Computed values

tetragonal CaCoCmO4 in I4mm
functional: r2SCAN+U
Co–O nearest-neighbor distance: 1.87 Å
Cm–O nearest-neighbor distance: 2.28 Å
Ca–O nearest-neighbor distance: 2.30 Å

monoclinic C14H16N2O6S2 in P21/c
functional: r2SCAN+rVV10
H–N nearest-neighbor distance: 1.04 Å
C–H nearest-neighbor distance: 1.08 Å
C–O nearest-neighbor distance: 1.21 Å
d_NN(C–C): 1.39 Å
O–S nearest-neighbor distance: 1.52 Å